{"compound": "amorphous Al2O3 with 7.2 OH per nm²", "system": "inhibitor layer of butyl(dimethylamino)dimethylsilane (bound by SiMe2(nBu)(NMe2) + H* → SiC6H15* + C2H7N), 1.11 nm² cell", "method": "r2SCAN+rVV10", "remark": "this method missed its lab check on layers' densities and losses; one patch of a glass that a learned potential made; the slab has a lower form", "saturation coverage (until sites run out or further molecules gain over 0.5 eV less than the first) [molecules per nm²]": 2.7}